[HSE06 hybrid DFT] AlGa3Sc2N6 in P2/m, #10: computed largest E_g near the Fermi energy = 1.639 eV, computed energy gap between occupied and unoccupied states = 1.639 eV
[PET-MAD-S 1.6 (machine-learned potential)] HfPt8 in I4/mmm: volume per atom = 15.7 Å³ per atom
[DFT-LDA] CaRu2S4O2 in C2 (remark: doubtful: it includes the strain energy of another functional's geometry): mixing energy relative to CaRu2O6 and CaRu2S6 in the P-31m structure = 110.8 meV atom⁻¹
[DFT (PBEsol)] IrMnTaTi (110) in F-43m, #216, 6.5 Å film: work function φ = 4.60 eV
[HSE06 hybrid DFT] Ba2Se3 in Cmc21, (010) surface, 4.4 Å film (remark: doubtful: it includes the strain energy of another functional's geometry): surface energy = 0.18 J/m2
[r2SCAN meta-GGA] Zn5HgCd2S8 in Cm, #8, phosphorus dopant on a sulfur site (P(S)) (site 8 of 8), 12.5% P: lattice constant a = 14.78 angstrom, length of lattice vector b = 3.834 angstrom, c-axis lattice parameter = 13.89 angstrom, mean dopant-site bond length (CN = 4) = 2.448 angstrom, volume change per atom = -0.092 %
[DFT (PBEsol)] NiCo5 (10-10) in P-62m, #189, 11.1 Å film: density of states N(E) averaged over approximately E_F ± 0.2 eV = 1.024 states/eV per atom, DOS spin polarization near E_F = -70.06 %, maximum local spin moment = 1.919 μ_B
[PET-OMat-S (machine-learned potential)] Pb3S2Se (100) in Immm, #71, 8.4 Å film: surface energy = 0.24 J/m2
[r2SCAN meta-GGA] Fe3Cr3GeAs2 in P31m, #157, gold dopant on an iron site (Au(Fe)), 1 in 9: density of states N(E) averaged over approximately E_F ± 0.4 eV = 0.853 states/eV per atom, DOS spin polarization near E_F = -1.38 %, net spin magnetic moment per cell = 40.15 μ_B, maximum local spin moment = 3.050 μ_B
[DFT (PBEsol)] Zn2Au2Sr in I4/mmm, #139: compression modulus = 75 GPa
[MACE-MPA-0 (machine-learned potential)] SnZnYb (10-10) in P63mc, #186, 11.9 Å film: surface energy = 1.09 J/m2
[DFT (PBEsol)] matlockite-type BaFI in P4/nmm: lattice constant a = 4.615 angstrom, c-axis lattice parameter = 7.903 angstrom, D_calc = 5.587 g cm⁻³, mean NN distance = 2.970 angstrom, shortest interatomic contact = 2.676 angstrom [expt.: a = 4.66, c = 7.95 Å (E0_1 type); BaFI (P4/nmm): density = 5.45 g/cm³ (Eu-doped)]